Simulation summary

Ca2CuUS5 (Cmc21) | r²SCAN | E_form -1.73 eV/atom
Sr2PtSn6 (P-3m1) | r²SCAN | elastic constant C11 75.4 GPa | elastic constant C12 36.0 GPa | elastic constant C13 36.3 GPa | elastic constant C33 99.3 GPa | elastic constant C44 23.7 GPa | elastic constant C14 -3.9 GPa
DyNiSb2 (P4/nmm) | r²SCAN | imaginary part of the dielectric constant due to interband transitions at 0.5 eV 98 | imaginary part of the dielectric constant due to interband transitions at 0.75 eV 54 | imaginary part of the dielectric constant due to interband transitions at 1 eV 30 | imaginary part of the dielectric constant due to interband transitions at 1.25 eV 23 | imaginary part of the dielectric constant due to interband transitions at 1.5 eV 14 | imaginary part of the dielectric constant due to interband transitions at 2 eV 8.7
orthorhombic CuLuKS₃ (Cmcm) | r²SCAN | E_form -1.46 eV/atom
PdSn3 (Cmcm) | r²SCAN | E_form -0.10 eV/atom
tetragonal ZnTi₂ScC (P4/mmm) | r²SCAN | unsigned quadrupole coupling constant (QCC) of Ti 81.5 MHz | highest Ti NQR frequency 17.4 MHz | EFG Vzz (Zn) 0.58 ×10²¹ V/m² | EFG asymmetry parameter η at the Zn site 0.00 | unsigned quadrupole coupling constant (QCC) of Zn 1.70 MHz | highest Zn NQR frequency 0.510 MHz
tetragonal Hg₂Rh (P4/mmm) | r²SCAN | bulk modulus K 106 GPa
Ca2AuGa3 (Pmm2) | r²SCAN | shortest Ga–Ga bond length 2.55 Å | Au–Ga nearest-neighbor distance 2.58 Å | Ca–Au nearest-neighbor distance 3.16 Å | Ca–Ga nearest-neighbor distance 3.16 Å
orthorhombic GaCu₃Zr₄ (Pmm2) | r²SCAN | bulk modulus K 123 GPa
orthorhombic GaRuNi₆ (Fmmm) | r²SCAN | 400–700 nm absorption cross section per volume of a sphere in water in the small-particle limit 13 μm²/μm³ | 700–1350 nm absorption cross section per volume of a sphere in water in the small-particle limit 3.0 μm²/μm³
orthorhombic CoHf (Immm) | r²SCAN | density of states at the Fermi level 0.52 per eV per atom
triclinic C₉H₁₁ClN₂O (P1̄) | r²SCAN+rVV10 | H–O nearest-neighbor distance 0.98 Å | H–N nearest-neighbor distance 1.03 Å | C–H nearest-neighbor distance 1.08 Å | C–N nearest-neighbor distance 1.34 Å | shortest C–C bond length 1.36 Å | H–Cl nearest-neighbor distance 2.13 Å
CaLaInSn (F-43m) | r²SCAN | Ca–In nearest-neighbor distance 3.38 Å | Ca–Sn nearest-neighbor distance 3.38 Å | La–In nearest-neighbor distance 3.38 Å
lead-zinc melilite (ZnPb₂Si₂O₇) | r²SCAN + SOC | valence-band spin splitting 0.00 meV | CB spin splitting 0.00 meV
monoclinic Ti₂PtSe₆ (C2/m) | r²SCAN+rVV10 | real relative permittivity (n² − k²) at 633 nm 7.4 | absorptive part ε2 of the complex permittivity for 633 nm light 9.9
Na2CeYF8 (I-4m2) | r²SCAN+U | ⟨V_Bader⟩(Na) 8.2 Å³ | ⟨V_Bader⟩(Ce) 17.0 Å³ | ⟨V_Bader⟩(Y) 12.0 Å³ | ⟨V_Bader⟩(F) 15.1 Å³
Ca2SnBr6 (P-31m) | r²SCAN+rVV10 | ab-plane hole mass 1.4 m_0 | effective hole mass along the crystallographic c axis 0.98 m_0
CaBi5 (Cmmm) | r²SCAN+rVV10 | unscreened Drude ħω_p 5.20 eV | lowest of the three principal unscreened plasma energies 4.49 eV | lowest-energy plasmon 13.88 eV | plasmonic figure of merit −ε′/ε″ at 633 nm 0.64 | solar-weighted absorptance of an optically thick sample 25 % | luminous transmittance T_lum for a 10 nm thin film 15 %
hexagonal PbAgPr (P6₃mc) | r²SCAN (remark: metallic, and in good metals electrons carry most of the heat) | K/G 1.78 | speed of longitudinal sound waves 3.50 km/s | transverse sound velocity 1.98 km/s | average speed of sound 2.20 km/s | TD 219 K | minimum lattice thermal conductivity 0.46 W/(m K)
tetragonal RhWNb₆ (I4/mmm) | r²SCAN | imaginary part of the dielectric constant due to interband transitions at 0.5 eV 111 | imaginary part of the dielectric constant due to interband transitions at 0.75 eV 80 | imaginary part of the dielectric constant due to interband transitions at 1 eV 62 | imaginary part of the dielectric constant due to interband transitions at 1.25 eV 51 | imaginary part of the dielectric constant due to interband transitions at 1.5 eV 39 | imaginary part of the dielectric constant due to interband transitions at 2 eV 28
tetragonal Eu₂Ba₂Sb₂O (I4/mmm) | r²SCAN+rVV10 | E_form -1.90 eV/atom
tetragonal Zn₄NiTi₅ (P4/mmm) | r²SCAN | real relative permittivity (n² − k²) at 633 nm 1.3 | absorptive part ε2 of the complex permittivity for 633 nm light 17
tetragonal NiBaN (P4/mmm) | r²SCAN | Ni–N nearest-neighbor distance 1.74 Å | Ba–N nearest-neighbor distance 2.90 Å
tetragonal Pt₂BaO₄ (I4₁/a) | r²SCAN | Pt–O nearest-neighbor distance 1.96 Å | Ba–O nearest-neighbor distance 2.68 Å
orthorhombic mercuric bromide (Cmc2₁) | r²SCAN+rVV10 | Hg–Br nearest-neighbor distance 2.50 Å
triclinic C₂₄H₂₄I₂S₂Si₂ (P1̄) | r²SCAN+rVV10 | elastic constant C44 6.9 GPa | elastic constant C55 2.6 GPa | elastic constant C66 7.3 GPa | elastic constant C14 0.4 GPa | elastic constant C15 1.2 GPa | elastic constant C16 -2.1 GPa
trigonal TcRbCsF₆ (P3̄1c) | r²SCAN | splitting between the top valence band and the next same-spin band 0.00 eV | energy separation between the spin-up and spin-down valence-band maxima 2.76 eV
monoclinic Al₃Pt₂MgLa₂ (Cm) | r²SCAN | La 5d partial density of states at the Fermi level per eV per La atom 1.34 | La 4f partial density of states at the Fermi level per eV per La atom 0.092 | Pt 5d partial density of states at the Fermi level per eV per Pt atom 0.21 | Al 3p partial density of states at the Fermi level per eV per Al atom 0.64
LaMoO4F (C2/m) | r²SCAN + SOC | valence-band spin splitting 0.00 meV | valence-band linear Rashba/Dresselhaus spin-splitting coefficient 0.00 eV Å | CB spin splitting 0.00 meV | CB spin-splitting coefficient α 0.00 eV Å
orthorhombic holmium chromite (Pnma) | r²SCAN+U shifted to the HSE06 gap | refractive index for 589 nm light polarised parallel to the a-axis 2.15 | RI at 589 nm (along b) 2.11 | refractive index along the c axis at 589 nm 2.14
hexagonal In₃IrRhZr₃ (P6̄) | r²SCAN | per-atom electron population of the occupied In(5s) states 1.1 | band center ε_5s − EF of occupied In states -6.14 eV | per-atom electron population of the occupied In(5p) states 2.3 | band center ε_5p − EF of occupied In states -2.94 eV
tetragonal InZnNb₂ (I4/mmm) | r²SCAN | imaginary part of the dielectric constant due to interband transitions at 0.5 eV 45 | imaginary part of the dielectric constant due to interband transitions at 0.75 eV 50 | imaginary part of the dielectric constant due to interband transitions at 1 eV 29 | imaginary part of the dielectric constant due to interband transitions at 1.25 eV 21 | imaginary part of the dielectric constant due to interband transitions at 1.5 eV 19 | imaginary part of the dielectric constant due to interband transitions at 2 eV 18